ordered TaAs0.5P0.5(010) surface (Imm2, no. 44), 3.4 Å thick film by DFT (PBEsol) (remark: doubtful: it includes the strain energy of another functional's geometry) => surface energy 2.06 J/m^2
L12 PtFe3(111) surface, 8.6 Å thick film by MACE-MPA-0 (machine-learned potential) => surface energy 1.79 J/m^2
Y2ScNbO7(010) surface (Cm, no. 8), 14.4 Å thick film by MACE-MPA-0 (machine-learned potential) => surface energy 1.25 J/m^2
CuPt-type In0.5Ga0.5As(11-20) surface, 10.4 Å thick film by DFT (PBE) (remark: doubtful: it includes the strain energy of another functional's geometry) => surface energy 0.45 J/m^2